Calculations on MoO2Cl2 adsorbed on a full inhibitor layer of 3-hexyne (bound by hexyne → C6H9* + ½ H2; 3.0 per nm²), less one molecule per cell, on clean Pt(111) (1.67 nm² supercell, gas pressure 10 Pa) with transition-state theory on r2SCAN+rVV10 (remark: not checked against measurements; with estimated vibrations) yield a log10 of the equilibrium fractional coverage by the intact molecule, ignoring reactions (400 °C) of -2.2.

With r2SCAN on HSE06 geometries, we obtain for a Co_{Si} center in diamond cubic Si (charge -1, spin 1, about Cs symmetry, nucleus: Si with 1 Co at 2.31 Å and 3 Si at 2.34 to 2.35 Å, 2.31 Å from the atom with the most spin) a net spin on the atom (in its Voronoi cell) of 0.096 electrons.

Calculations on interstitial H next to interstitial H in monoclinic HfO2 (P21/c) (net spin 1 μB at charge +1 and 0 μB at charge 0, in a metastable form at charge +1) with r²SCAN (remark: one charge is never the lowest (negative U); from an extrapolated curve; such values missed their lab check) yield a relaxation energy (charge +1, from the geometry of charge 0) of 1.86 eV.

Calculations on the gas-phase reaction [Zn(NEtMe)2]2 → 2 Zn(NEtMe)2 with PBE0-D3(BJ) (remark: not checked against measurements) yield a dissociation enthalpy at 298 K of 160.7 kJ/mol and a reaction entropy at 298 K and 1 bar of 229 J/(mol K).

Calculations on WC-type MoP with r2SCAN+SOC + Boltzmann transport (remark: the same calculation in r2SCAN missed its lab check) yield a phonon-limited resistivity at 295 K (along a) of 12.3 μΩ cm, a phonon-limited resistivity at 295 K (along c) of 9.05 μΩ cm and a phonon-limited resistivity at 295 K (averaged over directions) of 11.0 μΩ cm.

Calculations on Ga0.75Sc0.25N (wurtzite), Y content 2.08% of cation sites (0 GPa, Ga35Sc12YN48 quasirandom supercell, single configuration) with r2SCAN+rVV10 yield a density of 5.341 g/cm³, an effective polar phonon frequency (perpendicular to c) of 538 cm-1 and an effective polar phonon frequency (along c) of 472 cm-1.

Calculations on the reaction BuSH → SBu* + H* (by S-H scission, opening one of the surface's Si-O bonds; BuSH = butanethiol) on amorphous SiO2 with 4.1 × 10¹⁴ F atoms/cm² (1.45 nm² supercell, gas pressure 10 Pa) with transition-state theory on r2SCAN+rVV10 (remark: this method missed its lab check on sticking probabilities; an unconfirmed saddle; one patch of a glass that a learned potential made; the product can fall back, so it assumes a further step that takes 1 s; the slab has a lower form; with estimated vibrations) yield a log10 of the net rate per site in s⁻¹, ignoring competing reactions (150 °C) of -13.2, a log10 of the net rate per site in s⁻¹, ignoring competing reactions (250 °C) of -12.4, a log10 of the net rate per site in s⁻¹, ignoring competing reactions (350 °C) of -12.5 and a log10 of the net rate per site in s⁻¹, ignoring competing reactions (450 °C) of -12.5.

Calculations on tetragonal YC2 (I4/mmm) with r2SCAN+SOC (remark: not checked against measurements) yield a product ρλ of resistivity and mean free path (constant mean free path, along a) of 12.6 ×10⁻¹⁶ Ω m², a product ρλ of resistivity and mean free path (constant mean free path, along c) of 8.18 ×10⁻¹⁶ Ω m² and a product ρλ of resistivity and mean free path (constant mean free path, averaged over directions) of 10.7 ×10⁻¹⁶ Ω m².

Calculations on pseudomorphic Ni on Rh(100) with rev-vdW-DF2 (remark: the same calculation in r2SCAN+rVV10 missed its lab check on wetting) yield an energy per atom to add monolayer 1 from the unstrained bulk metal (negative if it wets) of -0.05 eV, an energy per atom to add monolayer 2 from the unstrained bulk metal of 0.11 eV, an energy per atom to add monolayer 3 from the unstrained bulk metal of 0.08 eV, a change in surface energy from the first monolayer, against the bulk metal of -0.10 J/m² and an energy per atom to bury the first monolayer under the substrate's top layer of 0.18 eV.

Calculations on an unsupported (101) film with a thickness of 3 nm, made of Al2Cu (I4/mcm) (atomic layers: 48, termination: Al on Cu (both faces), unrelaxed first interlayer spacing: 0.34 Å, temperature: 300 K, current direction: [010]) with r²SCAN (remark: not checked against measurements) yield a ballistic conductance per width (Fermi level shifted by -0.2 eV) of 22.5 G₀/nm, a ballistic conductance per width (Fermi level shifted by -0.1 eV) of 22.8 G₀/nm, a ballistic conductance per width (Fermi level shifted by +0.1 eV) of 21.9 G₀/nm and a ballistic conductance per width (Fermi level shifted by +0.2 eV) of 22.7 G₀/nm.

Calculations on CpH adsorbed on bare Ru(0001) (associative (non-dissociative) adsorption at 0.99 nm⁻²) with vdW-DF2 (remark: the same calculation in r2SCAN+rVV10 missed its lab check) yield an adsorption energy (negative if bound) of -1.00 eV.

With B3LYP-D4/C-PCM with 12 explicit outer waters, we obtain for [BF2(OH)(H2O)] in aqueous solution (T-4 geometry, singlet spin state) a mean bond length from B to F of 1.423 Å, a mean bond length from B to hydroxide of 1.416 Å, a mean bond length from B to water of 1.514 Å, a number of hydrogen bonds donated to the outer waters of 3 and a number of hydrogen bonds accepted from the outer waters of 3.